Relaxed structures from a DFT study of the gas-phase ligand exchange InH2Cl + BH3 → InH3 + BH2Cl

They can include metastable forms and fragments. Learned potentials proposed many of the starting structures.

The reactants' complex (1 B, 1 Cl, 5 H and 1 In atoms, singlet), relaxed in ωB97X-D3(BJ):
8
pbc="F F F"
In 1.053 -0.178 -0.575
Cl 1.533 -2.435 -0.541
H -0.891 -0.037 -0.726
H 2.027 1.003 -1.292
B -0.964 0.349 0.501
H -1.696 -0.441 1.026
H -1.223 1.521 0.487
H 0.16 0.216 1.119

An intermediate (1 B, 1 Cl, 5 H and 1 In atoms, singlet), relaxed in ωB97X-D3(BJ):
8
pbc="F F F"
In -0.18 1.433 -0.108
Cl 1.405 -0.113 1.026
H 0.588 2.001 -1.506
H -1.312 1.929 1.05
B 0.082 -1.218 0.041
H -0.561 -1.806 0.861
H 0.685 -1.816 -0.802
H -0.708 -0.408 -0.562
